Calculated properties

V_O–2H complex near the interface of a-HfO₂ on a-SiO₂, 2.7 Å into the amorphous HfO2 from interface 1
functional: r2SCAN meta-GGA
remark: one site in one model; includes a wider rearrangement of the stack; a lower structure may be missing; the passivant doesn't stay bonded at the defect; not checked against measurements
binding energy (positive if bound) relative to 2 separate atoms of interstitial H 3.8 Å into the amorphous HfO2 (Fermi level at the VBM of amorphous HfO2): -1.60 eV

aminated monoclinic HfO2(001), with 3.8 bridging NH2 and 3.8 bridging OH per nm², band of the Mo-Cl stretch of Cl bonded to Mo (mixed with the skeletal bend at Hf bonded to N and six O; one mode per cell) at the reacting site after the step N-H* + MoO2Cl2 → N-MoO2Cl* + HCl, 1.1 nm² cell
functional: DFT (PBEsol)
remark: not checked against measurements; the product may have lower forms; less sure, as it couples to atoms that were held; rough, from few k-points
infrared intensity (per cell, summed over both in-plane directions): 59 km/mol

orthorhombic (Pca2_1) Hf₀.₅Zr₀.₅O₂(111) ferroelectric capacitor with Ru(0001) electrodes at zero bias, 6 cation planes thick, ordered alloy, hcp Ru strained to fit the film, abrupt single-domain model, polarization counted from cubic fluorite, with Mo in place of all the outermost cations and 1 O added for each outermost cation at its top interface, at the bottom electrode
functional: r²SCAN+rVV10
remark: this method missed its lab check; rough, as the potential in the film isn't linear; includes any change in the interface's bonding
change in the electron barrier on polarization switching (pointing away from the electrode minus toward it): -0.11 eV
effective screening length: -0.014 Å

H interstitial near the interfaces of a Hf₀.₅Zr₀.₅O₂/SiO₂/Si(001) gate stack, 0.7 Å into the amorphous SiO2 from interface 2, the first interface of SiO2 with Hf0.5Zr0.5O2, bonded to 1 O at charge +1, bonded to 1 Hf + 1 Zr at charge -1
functional: HSE06 hybrid DFT
remark: one site in one model; one charge is only metastable; the H stays a proton, with its electrons on the stack's own atoms; this method missed its lab check
transition level above valence band of Si (+1/0): 1.61 eV
transition level below conduction band of Si (+1/0): -0.48 eV
transition level above valence band of amorphous SiO2 (+1/0): 5.14 eV
transition level below conduction band of amorphous SiO2 (+1/0): 2.34 eV
transition level above valence band of amorphous Hf0.5Zr0.5O2 (+1/0): 4.71 eV
transition level below conduction band of amorphous Hf0.5Zr0.5O2 (+1/0): 0.59 eV